DFT results

Mg3ZnSnSiO8 (R3m); r2SCAN+D3(BJ)-ATM; average volume per atom 10.4 Å^3/atom
C4NbSi3 (#160), neutral C vacancy (V_C) (site 2 of 4), simulation box of 32 atoms; DFT (r2SCAN); average outward displacement of the defect's nearest neighbors -0.133 angstrom; maximum change in position of a host atom 0.179 angstrom
MoO4Ta(0 0 1) surface (#14), 9.9 Å thick; DFT (PBEsol) (remark: doubtful: it includes the strain energy of another functional's geometry); surface energy 1.40 J/m²
FNiV(11-20) surface (#160), 5.2 Å thick; DFT (LDA); density of electronic states g(E) within roughly 0.2 eV on either side of the Fermi level 0.859 states/eV per atom